DFT results

am-InGaZnO4, H atom (neighbours Zn at 1.67 Å (which has 3 O), Ga at 2.07 Å (5 O), In at 2.26 Å (4 O); nearest O at 2.46 and 2.69 Å) at an O vacancy holding one H (charge -1; as H on metal; the missing O was bonded to 2 In, 1 Ga and 1 Zn; nearest metals Zn at 1.6 Å, Ga at 2.2 Å, In at 2.4 Å, Ga at 3.1 Å and In at 3.3 Å) | HSE06 on r2SCAN geometries (remark: such values missed their lab check, which had only other elements; a learned potential made the glass; metals trap two of the electrons, and in HSE06 such forms are almost never as stable as charge +1) | nuclear quadrupole coupling constant C_Q of ²H 0.053 MHz | η (EFG) 0.46
am-In2O3, H atom (of a hydroxyl; nearest O at 0.978 and 2.04 Å; its O has In at 2.16 Å (which has 5 O), In at 2.43 Å (6 O), In at 2.44 Å (6 O)) at interstitial H (charge -1; as a hydroxyl; nearest metals In at 2.7 Å, In at 2.7 Å, In at 2.8 Å, In at 3.0 Å and In at 3.1 Å) | LAK on r2SCAN geometries (remark: such values missed their lab check, which had only other elements; a learned potential made the glass; it may ionize in a larger cell; metals trap two of the electrons, and in HSE06 such forms are almost never as stable as charge +1) | nuclear quadrupole coupling constant C_Q of ²H 0.255 MHz | η (EFG) 0.05